{"formula": "alpha-KGW (11-2) surface", "case": "top layer 2 O, then O", "xc": "r2SCAN", "outer atoms move out from slab middle (O) [Å]": -0.07}
{"formula": "NbPd6Au (001) surface", "sg": "P4/mmm", "case": "top layer PdAu, then 2 Pd and, on the other side, top layer 2 Pd, then NbPd", "xc": "r2SCAN", "mean surface energy [J/m²]": 1.42, "mean tensile surface stress averaged over directions [N/m]": 1.4}
{"formula": "Mo1.5Cr1.5Ge", "sg": "Pm-3n", "case": "random alloy", "xc": "r2SCAN", "energy of formation [eV/atom]": -0.02}
{"formula": "MnPtTeO6 (0001) surface", "sg": "P-31c", "case": "top layer a half-occupied layer of Mn, then 3 O, from the bulk band edges", "xc": "r2SCAN+U", "electron affinity [eV]": 4.04}